Calculated properties

Crystal & Symmetry & Case & Method & Remark & Result \\
\hline
rhombohedral LaAlO$_{3}$ & - & V$_\text{Al}$, total spin moment of 0 μB in the -1 charge state and 1 μB in the -2 charge state & HISS & one charge is never the lowest (negative U) & mass-weighted displacement ΔQ between the charge states (-1/-2) 6.94 amu^½ Å; largest displacement of an atom between the charge states (-1/-2) 1.05 Å \\
β-Si$_{3}$N$_{4}$ & #176 & Mg$_\text{Si}$–Ti$_\text{Si}$, total spin moment of 1 μB in the +1 charge state and 0 μB in the 0 charge state & hybrid DFT (HSE06) & - & mass-weighted displacement ΔQ between the charge states (+1/0) 1.12 amu^½ Å; largest displacement of an atom between the charge states (+1/0) 0.11 Å \\
MgO & - & Nb$_\text{Mg}$, total spin moment of 2 μB in the +1 charge state and 3 μB in the 0 charge state & hybrid DFT (HSE06) & - & mass-weighted displacement ΔQ between the charge states (+1/0) 1.08 amu^½ Å; largest displacement of an atom between the charge states (+1/0) 0.10 Å \\
cubic Y2O3 & Ia-3 & Al on Y's site, on the Y site with 6 O neighbours at a mean 2.28 Å, net spin 0 μB at charge 0 and 1 μB at charge -1 & HISS & - & mass-weighted displacement ΔQ between the charge states (0/-1) 2.74 amu^½ Å; largest displacement of an atom between the charge states (0/-1) 0.14 Å \\